compound  case  theory  remark  Ga 1s BE shift (initial state only) vs. mean Ga BE of the defect-free film [eV]  initial-state ΔBE(Ga 1s) vs. the same atom without the defect [eV]
amorphous InGaZnO4 (cooled at 3 K/ps)  Ga atom (bonded to 4 O; 3.48 Å from the defect) at an O vacancy (charge +2; the missing O was bonded to 3 In; nearest metals In at 1.9 Å, In at 2.3 Å, In at 2.3 Å, Ga at 3.0 Å and Ga at 3.5 Å)  DFT-r2SCAN  not checked against measurements; a learned potential made the glass; without the cell's charged background, about 0.2 eV higher per unit of positive charge; with the core hole its sign may differ  0.07  0.06